rVV10 run on boron nitride (P-6m2), freestanding sheet, 2-layer-thick film finished: mean NN distance = 1.454 Å, separation of the outermost nuclei along the surface normal = 3.353 Å, avg. interlayer spacing = 3.353 Å
GGA-PBE run on GaAlAsSb (P3m1), (11-20) surface, 6.3 Å film finished: mean NN distance = 2.524 Å, geometric slab thickness excluding atomic radii = 4.909 Å, shortest nearest-neighbor distance = 2.445 Å
GGA-PBEsol run on marshite (cuprous iodide), (110) surface plane, 6.3-Å-thick slab finished: mean NN distance = 2.541 Å, geometric slab thickness excluding atomic radii = 4.673 Å, shortest nearest-neighbor distance = 2.518 Å
GGA-PBEsol run on NaTl-type LiCd (Fd-3m), (111) surface, 3.8 Å film finished: mean NN distance = 2.790 Å, geometric slab thickness excluding atomic radii = 2.811 Å, shortest nearest-neighbor distance = 2.769 Å
GGA-PBEsol run on NbTaAsP(010) surface (Imm2), 8.5-Å-thick slab finished: mean NN distance = 2.509 Å, geometric slab thickness excluding atomic radii = 7.054 Å, shortest nearest-neighbor distance = 2.457 Å
GGA-PBEsol run on Ag3Au(0001) surface (P63/mmc), 7.1-Å-thick slab finished: mean NN distance = 2.862 Å, geometric slab thickness excluding atomic radii = 4.702 Å, shortest nearest-neighbor distance = 2.852 Å
PBE+D3(BJ) run on TaS2 (R-3m), sheet, 3 layers finished: mean NN distance = 2.469 Å, separation of the outermost nuclei along the surface normal = 15.00 Å, avg. interlayer spacing = 5.950 Å
PBE+D3(BJ) run on SrFI (P4/nmm), sheet, 2 layers finished: mean NN distance = 2.810 Å, separation of the outermost nuclei along the surface normal = 14.95 Å, avg. interlayer spacing = 8.910 Å